DFT results

## CrMoSiO6 [P4_2nm]
r2SCAN with spin–orbit coupling results
orbital magnetic moment of chromium with spins along c: -0.028 μB
orbital magnetic moment of molybdenum with spins along c: -0.041 μB
Cr orbital moment for magnetization along the a axis: -0.024 μB
Mo orbital moment for magnetization along the a axis: -0.032 μB

## FrVI3 [P63/mmc]
r2SCAN with spin–orbit coupling results
orbital magnetic moment of vanadium with spins along c: 0.020 μB
V orbital moment for magnetization along the a axis: 0.022 μB